## PdSn4 (space group C2/m), Pt substituting for Pd, 1 in 6
DFT (r2SCAN) results
remark: doubtful: it includes the strain energy of another functional's geometry
substitutional energy: -0.32 eV

## Pt2SSe3, In substituting for Pt (next to 6 Se) in a sheet, 1 in 12
DFT (r2SCAN) results
substitutional energy: 0.51 eV

## PdCo₃Fe₄ (space group I4/mmm, no. 139), nickel-for-cobalt substitution (next to 4 Co and 8 Fe), 1 in 12
DFT (r2SCAN) results
remark: doubtful: it relaxed to a cell whose proportions differ from the given one's by over 8%
substitutional energy: 0.45 eV

## In₃CuNi (space group P3m1, no. 156), lead-for-indium substitution (next to 3 Cu, 6 In and 2 Ni), 1 in 18
BEEF-vdW results
remark: doubtful: it includes the strain energy of another functional's geometry
substitutional energy: 0.64 eV

## ZnCu₂Au (space group P4/mmm, no. 123), lithium-for-zinc substitution, 1 in 8
hybrid DFT (HSE06) results
remark: doubtful: it includes the strain energy of another functional's geometry
substitutional energy: -0.27 eV

## TiNb₂Hf₄C₇ (space group Imm2, no. 44), germanium-for-carbon substitution (site 3 of 7), 1 in 14
hybrid DFT (HSE06) results
substitutional energy: 3.15 eV

## WCdBa₂O₆ (space group I4/m, no. 87), calcium-for-barium substitution, 1 in 6
DFT-PBEsol results
substitutional energy: 0.54 eV

## tetragonal zircon BiVO4 (space group I41/amd), As substituting for Bi, 1 in 6
DFT (r2SCAN) results
substitutional energy: 1.50 eV

## La₂Sr₂O₅ (space group Cmce, no. 64), hafnium-for-lanthanum substitution, 1 in 8
r2SCAN+D3(BJ)-ATM results
substitutional energy: 1.68 eV

## Mg5Hf3 (space group P4/mmm), In substituting for Mg (site 3 of 3), 1 in 20
DFT-PBEsol results
remark: doubtful
substitutional energy: -0.38 eV

## PdCoTi₂ (space group P4/mmm, no. 123), hafnium-for-titanium substitution, 1 in 16
DFT (r2SCAN) results
remark: doubtful
substitutional energy: 0.01 eV

## ZnIrNb (space group P-62m, no. 189), magnesium-for-zinc substitution, 1 in 9
PET-OMat-S (machine-learned potential) results
substitutional energy: 0.37 eV

## Na2SnBr4 (space group Cmmm), Tl substituting for Sn, 1 in 4
SevenNet-l3i5 (machine-learned potential) results
substitutional energy: 0.27 eV

## BaZrO3 (space group Imma), Bi substituting for Zr, 1 in 8
OFR2 results
remark: doubtful: it includes the strain energy of another functional's geometry
substitutional energy: 8.27 eV

## ScMoNi6 (space group Pmm2), Mn substituting for Mo, 1 in 4
PET-OMat-S (machine-learned potential) results
substitutional energy: 0.25 eV

## Pb₂NaRbAs₂ (space group P3m1, no. 156), bismuth-for-lead substitution (site 2 of 2), 1 in 8
hybrid DFT (HSE06) results
remark: doubtful: it includes the strain energy of another functional's geometry
substitutional energy: 0.62 eV

## blue gold (In₂Au), germanium-for-gold substitution, 1 in 8
DFT (r2SCAN) results
remark: doubtful
substitutional energy: 1.33 eV

## SnWS₂Te₂ (space group P1, no. 1), selenium-for-sulfur substitution (site 1 of 4), 1 in 8
r2SCAN+D3(BJ) results
substitutional energy: 0.39 eV

## Mo₆WNb (space group P4/mmm, no. 123), bismuth-for-tungsten substitution, 1 in 4
DFT (r2SCAN) results
remark: doubtful: it includes the strain energy of another functional's geometry
substitutional energy: 2.38 eV

## Ga₄Cu₃PdY₂ (space group C222, no. 21), silicon-for-gallium substitution (site 3 of 3), 1 in 12
DFT-PBEsol results
substitutional energy: -0.62 eV

## 1T-SnS₂, cadmium-for-tin substitution, 1 in 9
hybrid DFT (HSE06) results
remark: doubtful: it includes the strain energy of another functional's geometry
substitutional energy: 2.97 eV

## Pd3AuSb8 (space group R-3), Bi substituting for Sb (next to 1 Au, 2 Pd and 1 Sb), 1 in 16
DFT (r2SCAN) results
substitutional energy: 0.27 eV

## Ni₂LaBaAs₂ (space group P-3m1, no. 164), lead-for-arsenic substitution, 1 in 8
DFT-PBEsol results
substitutional energy: 2.16 eV

## SnCo₂La₅ (space group Fmmm, no. 69), ruthenium-for-cobalt substitution, 1 in 8
PET-OMat-S (machine-learned potential) results
substitutional energy: -0.51 eV

## L12 Fe₃Ge, beryllium-for-iron substitution, 1 in 24
DFT-PBEsol results
remark: doubtful
substitutional energy: 0.06 eV

## CuAuRh₂Mg₄ (space group R-3m, no. 166), indium-for-magnesium substitution (14-fold site), 1 in 16
hybrid DFT (HSE06) results
remark: doubtful: it includes the strain energy of another functional's geometry
substitutional energy: -0.04 eV

## Au₂Ti (space group I4/mmm, no. 139), hafnium-for-titanium substitution, 1 in 9
MACE-MPA-0 (machine-learned potential) results
substitutional energy: -0.37 eV

## Ag₃TeSe₃Br (space group R3m, no. 160), nitrogen-for-selenium substitution, 1 in 12
DFT (r2SCAN) results
substitutional energy: 2.80 eV

## RhSbSe4, As substituting for Se (next to 1 Rh and 2 Sb) in a sheet, 1 in 24
DFT-PBEsol results
substitutional energy: 1.32 eV

## Ti5MnIr6 (space group Immm), Pd substituting for Ir (13-fold site), 1 in 12
MACE-MPA-0 (machine-learned potential) results
substitutional energy: 0.59 eV

## AgBa₂ (space group P31m, no. 157), cadmium-for-silver substitution (site 1 of 2), 1 in 9
DFT (r2SCAN) results
substitutional energy: -0.27 eV

## Sn₃GaRh₄La₂ (space group C222, no. 21), bismuth-for-tin substitution (4-fold site), 1 in 9
optB88-vdW results
remark: doubtful: it includes the strain energy of another functional's geometry
substitutional energy: 0.64 eV